[HSE] wurtzite AlN (P63mc), Li on Al's site next to a vacancy of N, charge -2, spin 1/2, about Cs symmetry, nucleus: Al with 3 N at 1.92 to 1.96 Å, 2.99 Å from the atom with the most spin, mean of 2 alike (remark: the sign means little, as η is near 1): ²⁷Al nuclear quadrupole coupling constant (NQCC) = -4.88 MHz, EFG asymmetry parameter η = 0.97
[DD-PBE0 on HSE06 geometries] α-Al2O3 (R-3c), C on Al's site next to C on Al's site, charge +3, spin 1/2, about C1 symmetry, nucleus: Al with 6 O at 1.81 to 2.19 Å, 1.9 Å from the atom with the most spin: ²⁷Al nuclear quadrupole coupling constant (NQCC) = -5.59 MHz, local spin population from Voronoi analysis = -0.004 electrons